Calculated properties

Q: What does HSE06 ΔSCF on r2SCAN geometries give for an In atom (neighbours O at 2.10, 2.12, 2.16, 2.17, 2.18 and 2.37 Å; nearest metal Zn at 3.14 Å) in non-crystalline In-Zn oxide of metal composition In:Zn = 5:1 (sample 6, generated by quenching, no defect introduced) (remark: not checked against measurements; a learned potential made the glass)?
A: The In 3d core-level binding energy shift relative to the In average in the defect-free film is -0.39 eV.